Simulation summary

Formula	Symmetry	expt.	Theory	Result
Tl2Ge3S4	P-3m1, No. 164	-	r2SCAN+rVV10	density 6.17 g/cm³; energy above competing phases 162 meV/atom; cohesive energy 3.49 eV/atom; states at Fermi level 0.02 per eV per atom
Rb2BiSb	P212121	-	r2SCAN+rVV10	density 4.79 g/cm³; energy above competing phases 1 meV/atom; cohesive energy 2.26 eV/atom
Sn3O4 (tritin tetroxide)	P42/mbc, No. 135	-	r2SCAN+rVV10	density 6.06 g/cm³; cohesive energy 4.74 eV/atom
Pb3CuRu4O14	R-3m	-	PBEsol	density 8.35 g/cm³; states at Fermi level 0.73 per eV per atom
SnO2 (stannic oxide)	P321, No. 150	SnO2 (P42/mnm): cohesive energy 1381.1 kJ/mol (standard enthalpy of atomisation at 298 K); SnO2 (cassiterite, P42/mnm): density 6.99 g/cm³ (gem-quality mineral)	r2SCAN	density 7.01 g/cm³; energy above competing phases 55 meV/atom; cohesive energy 4.75 eV/atom
CsSn3Se6	P-31m, No. 162	-	r2SCAN+rVV10	density 4.63 g/cm³; energy above competing phases 15 meV/atom; cohesive energy 3.37 eV/atom; states at Fermi level 0.20 per eV per atom
CaYNiGa3	Cm, No. 8	-	r2SCAN	density 5.67 g/cm³; energy above competing phases 53 meV/atom; cohesive energy 3.83 eV/atom; states at Fermi level 0.53 per eV per atom
Co4AgSb12	Im-3, No. 204	-	LDA	density 8.38 g/cm³; energy above competing phases 67 meV/atom; states at Fermi level 0.35 per eV per atom
Sr8Ca8Y7Ru8AsO48	P1, No. 1	-	r2SCAN	density 5.18 g/cm³; cohesive energy 5.75 eV/atom
BeGa2SiN4	I-4, No. 82	-	r2SCAN	density 4.96 g/cm³; energy above competing phases 28 meV/atom; cohesive energy 5.16 eV/atom
CuTe (copper(II) telluride)	P3m1, No. 156	CuTe (orthorhombic, Pmmn): density 7.09 g/cm³ (298 K)	r2SCAN+D4	density 6.68 g/cm³; energy above competing phases 29 meV/atom; states at Fermi level 0.48 per eV per atom
Hf5Tl2B8	P-6m2, No. 187	-	r2SCAN	density 12.06 g/cm³; energy above competing phases 21 meV/atom; cohesive energy 6.54 eV/atom; states at Fermi level 0.18 per eV per atom
GeH2TeO6	P1	-	r2SCAN+D4	density 4.83 g/cm³; energy above competing phases 72 meV/atom
Ti2Pt3AuAl14	P4mm	-	r2SCAN	density 6.25 g/cm³; energy above competing phases 23 meV/atom; cohesive energy 4.67 eV/atom; states at Fermi level 0.31 per eV per atom
WNiPt	P21/m, No. 11	-	r2SCAN	density 17.62 g/cm³; energy above competing phases 19 meV/atom; cohesive energy 6.30 eV/atom; states at Fermi level 0.49 per eV per atom
Ti4Ni2N	Fd-3m	-	r2SCAN	density 6.02 g/cm³; energy above competing phases -21 meV/atom; cohesive energy 5.58 eV/atom; states at Fermi level 0.79 per eV per atom